DFT results

1. monoclinic CuHgInTe3 (010) (Cm), 6.7-Å-thick slab: r2SCAN specific surface energy 0.3 J/m2
2. tetragonal HfGeO4 (100) (P4/nbm), 7.6-Å-thick slab: HSE06 specific surface energy 1.0 J/m2
3. hexagonal Zr2V3Ru (10-10) (P6_3/mmc), 4.5-Å-thick slab: SG4 (remark: doubtful: it includes the strain energy of another functional's geometry) specific surface energy 2.5 J/m2
4. Mg3Y4Ru2 (P2/m), (110) surface, 10.2 Å film: SG4 (remark: doubtful: it includes the strain energy of another functional's geometry) specific surface energy 1.3 J/m2